Simulation summary

We ran LDA on MnLi2Cl4 (Fmmm) and found that its net moment is 0.0 μB/atom. When Co2LaCaO6 (Fm-3m) is calculated with r2SCAN, the net moment is 0.4 μB/atom. When manganese silicon nitride (MnSiN2) (Pna21) ((010) plane strained biaxially by +1%, remaining dimensions unchanged) is calculated with LAK, the net moment is 0.0 μB/atom. We ran r2SCAN+rVV10 on VOSe (Pmn21) and found that its net moment is 0.5 μB/atom. When MnFCl (F-43m) is calculated with r2SCAN (remark: not the ground state), the net moment is 1.7 μB/atom. When WTi2CrN4 (P-3m1) is calculated with revPBE (remark: not the ground state), the net moment is 0.3 μB/atom. When VLaNaO4 (I4mm) (+3.6% shear, axes [001] and [100]) is calculated with LDA, the net moment is 0.1 μB/atom. When CuPt2Fe (Pmmm) is calculated with PBE, the net moment is 0.0 μB/atom. We ran r2SCAN on Mn2SrLiF11 (I4/mcm) and found that its net moment is 0.4 μB/atom. When Mn2Rb2Cs4O7 (P21/c) is calculated with PBE+U, the net moment is 0.4 μB/atom. When MnNi2Si (Fm-3m) is calculated with r2SCAN, the net moment is 1.0 μB/atom. When AgPtFe6 (P4/mmm) is calculated with optB88-vdW, the net moment is 2.0 μB/atom. We ran PBE+U on Rh5Eu2Si4 (Fmmm) and found that its net moment is 1.3 μB/atom. We ran PBE on an atomically thin sheet of FeMnTe2 (in-plane uniaxial ε = +2%, ⊥ shortest lattice translation, other dimensions kept constant) and found that its net moment is 0.9 μB/atom. When Ni2BiLi3O6 (C2/m) is calculated with r2SCAN, the net moment is 0.3 μB/atom. We ran LAK on FeCdSr2O4 (I4/mmm) (under biaxial strain of -2.4% in the (100) plane) and found that its net moment is 0.5 μB/atom. When zinc-blende chromium monoantimonide (F-43m) is calculated with MS2, the net moment is 1.5 μB/atom. We ran AM05 on Co3Pd3GeSi2 (P-6) and found that its net moment is 0.2 μB/atom. When NdYO3 (P3m1) (at 2 GPa) is calculated with PBE, the net moment is 0.6 μB/atom. When Mn3Pt2Si (I-42d) is calculated with PBE, the net moment is 0.0 μB/atom. When NaFeP2S7 (C2) is calculated with PBEsol, the net moment is 0.1 μB/atom. We ran PBE on Ni5CoMn4 (P4/mmm) and found that its net moment is 2.0 μB/atom. When rock-salt chromium(III) nitride is calculated with PBEsol (remark: not the ground state), the net moment is 1.2 μB/atom. When MoCo2 (Fd-3m) (on the lattice of NbCo2) is calculated with WC, the net moment is 0.5 μB/atom.